First-principles data

We ran transition-state theory on HSE06-D3(BJ)//r2SCAN+rVV10 on MoF6 adsorbed on a full inhibitor layer of (dimethylamino)trimethylsilane (bound by SiMe3(NMe2) + H* → SiC3H9* + C2H7N; 2.8 per nm²), less one molecule per cell, on a-SiO₂ (4.1 OH/nm²) (cell footprint 1.45 nm²) (remark: not checked against measurements; one patch of a glass that a learned potential made; the slab has a lower form; with estimated vibrations) and found that its log10 of the rate constant for non-dissociative desorption in s⁻¹ at 250 °C is 12.4 and its log10 of the rate constant for non-dissociative desorption in s⁻¹ at 400 °C is 13.1.